Compound & Symmetry & Case & Functional & Remark & Result \\
\hline
NaMnO4 & P21/c & V_O× (site 4 of 4), 24-site supercell & PBEsol & - & net spin magnetization integrated over the cell 2 μ_B; largest on-site spin moment 0.658 μ_B \\
Bi4Sb2Se3Te6 & P3m1 & V_Bi× (site 1 of 4), 45-site supercell & DD-RSH-CAM & doubtful & net spin magnetization integrated over the cell 0.500 μ_B; largest on-site spin moment 0.230 μ_B \\
MnPt5P & P4/mmm & Ag_Pt (11-fold site), substituted fraction x = 1/20 & PBEsol & doubtful & net spin magnetization integrated over the cell 18.06 μ_B \\
MgMoO4 & Cmcm & neutral Cu interstitial, 36-atom cell & BEEF-vdW & - & net spin magnetization integrated over the cell 1 μ_B; largest on-site spin moment 0.672 μ_B \\
Ag3Ga2AlSe6 & I-4 & Hg substituting for Ga (site 2 of 3), 1 in 4 & r2SCAN+D4 & doubtful & net spin magnetization integrated over the cell 0.000 μ_B; largest on-site spin moment 0.000 μ_B \\
ordered Cs2Rb0.5K0.5Sb & P-6m2 & V_Sb× (next to 8 Cs and 3 Rb), 32-site supercell & r2SCAN & doubtful: the moment doesn't fit the electron count, so bands are partly filled on this k-mesh & net spin magnetization integrated over the cell 0.750 μ_B; largest on-site spin moment 0.011 μ_B \\
ordered Mg0.5Zn0.5S0.625Se0.375 & P3m1 & As_Se (site 3 of 3), substituted fraction x = 1/9 & PBEsol & doubtful: the moment doesn't fit the electron count, so bands are partly filled on this k-mesh & net spin magnetization integrated over the cell 0.556 μ_B; largest on-site spin moment 0.210 μ_B \\
CaMnF6 & P312 & neutral Mn interstitial, 24-atom cell & r2SCAN & - & net spin magnetization integrated over the cell 16 μ_B; largest on-site spin moment 4.117 μ_B \\
M-YTaO4 & C2/c & Cu substituting for Ta, 25% Cu & optB88-vdW & - & net spin magnetization integrated over the cell 2 μ_B; largest on-site spin moment 0.531 μ_B \\
HfSn4S2Se8 & P3m1 & Fe substituting for Sn (site 2 of 4), 1 in 12 & vdW-DF-C09 & - & net spin magnetization integrated over the cell 1.988 μ_B; largest on-site spin moment 1.940 μ_B \\
Ba2TiRuO6 & Cmmm & K_Ba, substituted fraction x = 1/6 & HISS & - & net spin magnetization integrated over the cell 7 μ_B; largest on-site spin moment 1.594 μ_B \\
CrSnO2 & P63/mmc & V_Sn×, 32-site supercell & LDA & - & net spin magnetization integrated over the cell 23.1 μ_B; largest on-site spin moment 3.009 μ_B \\
ZnAl2O4 spinel & Fd-3m & Cu substituting for Zn, 1 in 8 & PBEsol & - & net spin magnetization integrated over the cell 1 μ_B; largest on-site spin moment 0.621 μ_B \\
InGaN2 & R3m & C substituting for N (next to 1 Ga and 3 In), 1 in 14 & WC & doubtful: the moment doesn't fit the electron count, so bands are partly filled on this k-mesh & net spin magnetization integrated over the cell 0.846 μ_B; largest on-site spin moment 0.318 μ_B \\
Ba8AgAs5 & I-4 & Ge_As (site 1 of 2), doped with 10% germanium & PBEsol & - & net spin magnetization integrated over the cell 1 μ_B \\
WV2O6 & P42/mnm & Ta_W, substituted fraction x = 1/4 & HISS & - & net spin magnetization integrated over the cell 15 μ_B; largest on-site spin moment 1.648 μ_B \\
AgBiF4 & I41md & Sn substituting for Bi, 1 in 4 & AM05 & doubtful & net spin magnetization integrated over the cell 0.327 μ_B; largest on-site spin moment 0.125 μ_B \\
Cu2ZnSnS4 & I-4 & Co_Zn, substituted fraction x = 1/4 & LDA & doubtful & net spin magnetization integrated over the cell 0.000 μ_B; largest on-site spin moment 0.000 μ_B \\
Ca2AgZn2P3 & P63/mmc & P_Zn×, 48-site supercell & optPBE-vdW & doubtful & net spin magnetization integrated over the cell 0.376 μ_B; largest on-site spin moment 0.062 μ_B \\
wolframite-type InVO4 & P2/c & Re_In, substituted fraction x = 1/4 & TPSS & - & net spin magnetization integrated over the cell 4 μ_B; largest on-site spin moment 1.615 μ_B \\
MgV2O4 & I41/amd & Ni_V, substituted fraction x = 1/8 & HSE06 & - & net spin magnetization integrated over the cell 1 μ_B; largest on-site spin moment 1.725 μ_B \\
V3Al & Pm-3n & Bi substituting for Al, 1 in 8 & r2SCAN & doubtful & net spin magnetization integrated over the cell 12.15 μ_B \\
NiC2N2S2 & C2/m & neutral N vacancy, 42-atom cell & vdW-DF & - & net spin magnetization integrated over the cell 11 μ_B; largest on-site spin moment 1.329 μ_B \\
ScGeTaO6 & P42nm & Ti_Sc, substituted fraction x = 1/4 & r2SCAN & - & net spin magnetization integrated over the cell 1 μ_B; largest on-site spin moment 0.588 μ_B \\
inverse spinel Mg2TiO4 & Imma & N substituting for O (next to 3 Mg and 1 Ti), 1 in 16 & PBEsol+U & - & net spin magnetization integrated over the cell 0.999 μ_B; largest on-site spin moment 0.501 μ_B \\
LaCuO3 & Ama2 & Nd_La, substituted fraction x = 1/6 & r2SCAN & - & net spin magnetization integrated over the cell 3 μ_B; largest on-site spin moment 2.528 μ_B \\
PbGe2Br6 & - & V_Br× (next to 3 Ge) in a sheet, 27-site supercell & HISS & doubtful & net spin magnetization integrated over the cell 1 μ_B \\
RbYIn2Cl6 & R3 & H_i×, 30-site supercell & PBEsol & - & net spin magnetization integrated over the cell 1 μ_B; largest on-site spin moment 0.154 μ_B \\
Cd4Al6O12S & I-43m & Cd_Al×, 46-site supercell & MS1 & - & net spin magnetization integrated over the cell 0.999 μ_B; largest on-site spin moment 0.157 μ_B \\
GaAl7As8 & Amm2 & neutral As vacancy (site 3 of 5), 64-atom cell & PBEsol & - & net spin magnetization integrated over the cell 1 μ_B; largest on-site spin moment 0.067 μ_B \\
CoCNO2H5Cl2 & C2/c & neutral O vacancy, 48-atom cell & rVV10 & doubtful: the cell isn't fully relaxed & net spin magnetization integrated over the cell 10 μ_B; largest on-site spin moment 2.497 μ_B \\
Ca2MnI6 & - & V_Mn× in a sheet, 36-site supercell & HLE16 & doubtful: the moment doesn't fit the electron count, so bands are partly filled on this k-mesh & net spin magnetization integrated over the cell 16.64 μ_B; largest on-site spin moment 4.599 μ_B \\